Computed values

Calculations on an O vacancy holding one H in amorphous InGaZnO4 (cooled at 270 K/ps) (mean over sites) with r²SCAN + transition-state theory (remark: a learned potential made the glass; not checked against measurements; in r2SCAN it would probably ionise first at some sites) yield a log10 hopping rate [s⁻¹], metal-bound H to OH, lowest-Ea hop, charge state +1, 100 °C of -2.3, a log10 hopping rate [s⁻¹], metal-bound H to OH, lowest-Ea hop, charge state +1, 250 °C of 2.1 and a log10 hopping rate [s⁻¹], metal-bound H to OH, lowest-Ea hop, charge state +1, 400 °C of 4.7.